Simulation summary

At the PBEsol level, the (40-41) face of cobalt (Co) (space group P6₃/mmc) (unreconstructed, terrace ending in a close pair of planes, vicinal to (10-10), lowest-energy edge termination in PBEsol, whose least coordinated atom is Co with 8 neighbours) (remark: not checked against measurements) shows a work function φ of 4.86 eV. Experiment gives Co (hcp, P63/mmc) a work function of 5 eV.
According to r2SCAN, the (0001) face of rhenium (Re) (space group P6₃/mmc) (17.8 Å slab, relaxed in the 1×1 cell, cut between atomic planes 2.23 Å apart) (remark: in r2SCAN the structure is unstable, or nearly so, even before it's strained; may depend on the slab's thickness) has a work function φ of 4.98 eV. Experimentally, Re (hcp, P63/mmc) has a work function of 5.5 eV ((0001) face, highest reported value).
According to PBEsol, Al(111) with Zr in a quarter of its top layer (remark: the added element's arrangement is assumed) has a work function φ of 4.19 eV.
At the r2SCAN level, the (100) face of indium arsenide (InAs) (space group F-43m) (18.3 Å slab, relaxed in the 1×1 cell, cut between atomic planes 1.53 Å apart, with In outermost on one side and As on the other) (remark: the clean faces are a reconstruction, which may need heat to form; may depend on the slab's thickness) shows a work function φ (on the side cut with In outermost) of 4.52 eV and a work function φ (on the side cut with As outermost) of 4.32 eV.
According to PBEsol, the (11 9 -1) free surface of iridium (Ir) (space group Fm-3m) (unreconstructed, vicinal to (110)) (remark: not checked against measurements) has a work function φ of 5.05 eV.
According to r2SCAN, cleavage through a sheet of interstitial O in the (111) plane of Rh (space group Fm-3m) (4.0 O per nm² or 1 per 4 primitive cells of the plane, neutral cell, cut between atomic planes 2.19 Å apart, with O on the relaxed surface after cleaving) (remark: r2SCAN probably overstates the clean faces' magnetism) has a work function φ (of the face with O) of 5.71 eV.
According to r2SCAN+rVV10 on rescaled PBEsol geometries, the (243) face of platinum (Pt) (space group Fm-3m) (unreconstructed, vicinal to (111)) (remark: not checked against measurements) has a work function φ of 5.59 eV. Experiment gives Pt (Fm-3m) a work function of 5.3 eV (in vacuum).
At the RPBE on rescaled PBEsol geometries level, the (153) face of titanium nitride (TiN) (space group Fm-3m) (unreconstructed, vicinal to Ti-ended (111), lowest-energy edge termination in PBEsol at midway chemical potentials, whose least coordinated atom is Ti with 3 neighbours, with 1 more N atom per period than the crystal and its terraces would have) (remark: not checked against measurements) shows a work function φ of 3.10 eV. As measured, TiN (Fm-3m) has a work function of 4.7 eV.
At the r2SCAN level, cleavage along a (100) plane doped with Cu at Mo sites in molybdenum (Mo) (space group Im-3m) (2.52 Cu per nm² or 1 per 4 primitive cells of the plane, neutral cell, cut between atomic planes 1.58 Å apart, with Cu on the relaxed surface after cleaving) (remark: r2SCAN probably overstates the clean faces' magnetism) shows a work function φ (of the face with Cu) of 3.67 eV.
According to RPBE on rescaled PBEsol geometries, the (243) face of nickel (Ni) (space group Fm-3m) (unreconstructed, vicinal to (111)) (remark: not checked against measurements) has a work function φ of 4.51 eV. When Ni (A1 (fcc), Fm-3m) is measured, the work function is 5.01 eV (photoelectric emission).
At the r2SCAN+rVV10 on rescaled PBEsol geometries level, the (211) surface of W (space group Im-3m) (unreconstructed) (remark: not checked against measurements) shows a work function φ of 4.45 eV. As measured, it has a work function of 4.5 eV ((211) face, photoelectric).
At the RPBE level, Ag(111) under 1.5% of biaxial tension shows a work function φ of 4.19 eV.
At the rev-vdW-DF2 level, graphene under 1.5% of biaxial tension shows a work function φ of 4.52 eV.